Simulation summary

Q: What does r2SCAN + T-matrix and Boltzmann transport give for B on P's site in zinc-blende AlP (space group F-43m) (neutral, 2 unpaired electrons, 1e20 defects/cm³) (remark: this method missed its lab check; leaves out scattering by the defect's spin or reorientation; rough, as its electronic state depends on the k-points)?
A: The 200 K lattice thermal conductivity is 63.1 W/m·K, the 400 K lattice thermal conductivity is 37.6 W/m·K and the 600 K lattice thermal conductivity is 27.1 W/m·K.

Task: estimate the HSE06 (partly with r2SCAN force constants) + T-matrix and Boltzmann transport result for a Ti interstitial defect in c-BN (with 1 × 10²⁰ cm⁻³ of charge-neutral defects) (remark: the same calculation in r2SCAN missed its lab check; from a small supercell, whose images affect the defect strongly).
Answer: 200 K lattice thermal conductivity 526 W/m·K, 400 K lattice thermal conductivity 239 W/m·K and 600 K lattice thermal conductivity 202 W/m·K

Q: What does PBEsol (partly with r2SCAN force constants) + T-matrix and Boltzmann transport give for Co on In's site in zinc-blende InAs (space group F-43m) (charge -1, 3 unpaired electrons, no free-carrier scattering, 1e20 defects/cm³) (remark: the same calculation in r2SCAN missed its lab check on dopants that give free carriers; the defect's scattering is probably a little low; leaves out scattering by the defect's spin or reorientation; the host's gap nearly or wholly closes in this functional)?
A: The 200 K lattice thermal conductivity is 23.5 W/m·K, the 400 K lattice thermal conductivity is 11.4 W/m·K and the 600 K lattice thermal conductivity is 7.22 W/m·K.

Task: estimate the HSE06 (partly with r2SCAN force constants) + T-matrix and Boltzmann transport result for substitutional Be on the Ga site in beta-Ga2O3 (space group C2/m, #12) (tetrahedrally coordinated Ga site, charge state +1, free-carrier scattering neglected, defect concentration 1 × 10²⁰ cm⁻³, directionally averaged) (remark: the same calculation in r2SCAN missed its lab check on dopants that give free carriers; the defect's scattering is probably a little low).
Answer: 200 K lattice thermal conductivity 18.9 W/m·K, 400 K lattice thermal conductivity 9.75 W/m·K and 600 K lattice thermal conductivity 6.73 W/m·K

Q: What does HSE06 (partly with r2SCAN force constants) + T-matrix and Boltzmann transport give for substitutional C on the N site in InN (defect conc. 1E20/cm³, zero charge, 1 unpaired e⁻, directional avg.) (remark: the same calculation in r2SCAN missed its lab check; leaves out scattering by the defect's spin or reorientation; rough, as its electronic state depends on the k-points)?
A: The 200 K lattice thermal conductivity is 62.4 W/m·K, the 400 K lattice thermal conductivity is 40.2 W/m·K and the 600 K lattice thermal conductivity is 29.4 W/m·K.

Task: estimate the HSE06 (partly with r2SCAN force constants) + T-matrix and Boltzmann transport result for substitutional F on the Te site in ZnTe (1×10²⁰ cm⁻³ defects in the +1 charge state, F displaced from the lattice site on relaxation, without phonon–carrier scattering) (remark: the same calculation in r2SCAN missed its lab check on dopants that give free carriers; the defect's scattering is probably a little low).
Answer: 200 K lattice thermal conductivity 8.67 W/m·K, 400 K lattice thermal conductivity 5.63 W/m·K and 600 K lattice thermal conductivity 4.17 W/m·K